Calculations on the (100) surface of β-OPb with r2SCAN+rVV10 yield an IP of 5.00 eV.
Calculations on the (001) surface of HfS$_3$Sn in Pnma with r2SCAN+rVV10 yield an IP of 5.69 eV.
With r2SCAN+rVV10, we obtain for the (0001) surface of Ge$_2$N$_4$Zr in R-3m an IP of 6.66 eV.
With r2SCAN+rVV10, we obtain for the (100) surface of KNbO3 in Amm2 an IP of 4.89 eV.
Calculations on the (010) surface of monoclinic Cl$_6$InLi$_3$ with r2SCAN+rVV10 yield an IP of 7.75 eV.
Calculations on the (100) surface of monoclinic AlGaO$_3$ in C2/m with r²SCAN yield an IP of 7.10 eV.
Calculations on the (101) surface of Cu2CdI4 in I-42m with optB86b-vdW yield an IP of 5.38 eV.
Calculations on the (11-20) surface of BaGaGeH in P3m1 with r2SCAN+rVV10 yield an IP of 3.65 eV.